{"formula": "La4In5Se13", "sg": "Pbam", "xc": "r2SCAN+D4", "volume [Å³ per atom]": 26.9}
{"formula": "MgCdSi₂As₄", "sg": "Ama2", "xc": "DFT (PBEsol)", "volume [Å³ per atom]": 24.0}
{"formula": "Ca₂Ga₂O₅", "sg": "Ima2", "case": "under uniaxial strain of +2.4% in the [010] direction", "xc": "PET-OMAD-S (machine-learned potential)", "volume [Å³ per atom]": 12.1}
{"formula": "BaRh₃Ge₂", "sg": "P6/mmm", "xc": "PET-OMAD-S (machine-learned potential)", "volume [Å³ per atom]": 17.9}